Q: What does rev-vdW-DF2 give for the band of the P-H stretch of PH2 bonded to Si (2 modes per cell) at the reacting site after the step PH3(g) → PH2* + H* (at two bonded surface atoms (bare Si and bare Si)) on otherwise hydrogen-terminated Si(110) surface (slab model with a cell area of 1.3 nm²) (remark: the product may have lower forms)?
A: The harmonic band position averaged over modes with intensities as weights is 2302 cm-1.

Task: estimate the rev-vdW-DF2 result for the band of the rock of CH3 bonded to Si (the highest in wavenumber of 3 such; 2 modes per cell) at the reacting site before the step O-H* + O-SiMe2(NMe2)* → (O)2SiMe2* + HNMe2 (earlier: SiMe2(NMe2)2 binds at O-H and loses NMe2 as HNMe2) on amorphous SiO<sub>2</sub> surface with 4.1 OH groups per nm² (slab model with a cell area of 1.5 nm²) (remark: such values missed their lab check in r2SCAN+rVV10; one small patch, and a learned potential made the glass).
Answer: harmonic band position averaged over modes with intensities as weights 823 cm-1

Task: estimate the r2SCAN+rVV10 result for the band of the C-H stretch of CH3 bonded to N (the highest in wavenumber of 3 such; one mode per cell) at the reacting site after the step SiMe3(NMe2) → SiMe3* + NMe2* on clean (-111) surface of HfO<sub>2</sub> in the monoclinic phase (slab model with a cell area of 1.3 nm²) (remark: such values missed their lab check in r2SCAN+rVV10; the product may have lower forms).
Answer: vibrational frequency in the harmonic approximation 3163 cm-1, ν<sub>anh</sub> (Morse estimate) 3038 cm-1 and harmonic band position after H → D exchange 2335 cm-1

Task: estimate the r2SCAN result for carbon in an interstitial position in β-trisilicon tetranitride (#176) (charge +2, Cs symmetry, local vibrational mode: the 2nd highest of 2, in a phonon gap) (remark: its lab check passed, but had no case like this; the structure may be metastable in r2SCAN; may lie within the host's longitudinal optical band).
Answer: vibrational frequency in the harmonic approximation 761 cm-1 and harmonic vibrational wavenumber after ¹²C → ¹³C isotopic substitution of the defect's C 758 cm-1